crystal, space group, system, functional, remark, result
orthorhombic F2 H1 Li3, "Immm, No. 71", -, DFT (PBEsol), -, E_f -2.12 eV atom⁻¹
tetragonal Cu2 Hf1 Ir1, "P4/mmm, No. 123", constrained to the HfIrRh2 lattice, HSE06 hybrid DFT, -, mean density of states in a window of roughly ±0.2 eV centred on EF 0.579 states/eV per atom; average vF 4.226 10⁵ m/s
orthorhombic Mo1 P1, "Cmcm, No. 63", -, RPA@r2SCAN, -, E_f -0.34 eV atom⁻¹
orthorhombic Ru4 Ta1 W1, "Cmmm, No. 65", -, PET-OMat-S (machine-learned potential), -, E_f 0.10 eV atom⁻¹
orthorhombic Ca1 Pb1 S5 Sn3, "Imm2, No. 44", -, HSE06 hybrid DFT, -, calculated bandgap 0.51 eV
W2AuPd3, Pmm2, -, EAM (force field), -, lowest optical phonon frequency at Γ (imaginary shown as negative) 10.24 1/cm
trigonal F1 Li2 O2 Rh1, "P-3m1, No. 164", -, r2SCAN meta-GGA, doubtful, hole effective mass (harmonic mean over directions) 5.261 m_0
Sc3N, R-3c, -, HSE06 hybrid DFT, doubtful: it includes the strain energy of another functional's geometry, E_f -0.91 eV atom⁻¹
monoclinic ordered Al0.5In0.5Se, "Cm, No. 8", -, r2SCAN0, -, volume per atom 23.4 A^3/atom
trigonal Cu3 O1 Rb1 Se1, "P3m1, No. 156", -, HSE06 hybrid DFT, without LO-TO splitting, highest phonon wavenumber at q = 0 (without LO–TO splitting) 549 1/cm
monoclinic Re2 S2 Se4 W1, "Cm, No. 8", -, HSE06+D3(BJ), -, calculated smallest direct gap 0.941 eV; hole effective mass (harmonic mean over directions) 1.224 m_0
tetragonal P2 Si2 Ta1 Ti1, "P4mm, No. 99", -, BEEF-vdW, -, volume per atom 14.9 A^3/atom
tetragonal ordered Ta2.5Nb0.5C2, "P4/m, No. 83", at p = 6 GPa, DFT (PBEsol), -, mean density of states in a window of roughly ±0.2 eV centred on EF 0.404 states/eV per atom
tetragonal As1 La1 O1 Ta1, "P4/nmm, No. 129", -, HSE06 hybrid DFT, -, lowest optical phonon frequency at Γ (imaginary shown as negative) -74.42 1/cm
orthorhombic Al4 Cu1 Nb1 Ti2, "Pmmm, No. 47", -, SevenNet-0 (machine-learned potential), -, E_f -0.40 eV atom⁻¹
orthorhombic Ca1 Mg1 O6 Sn2, "Imm2, No. 44", -, r2SCAN meta-GGA, -, volume per atom 11.9 A^3/atom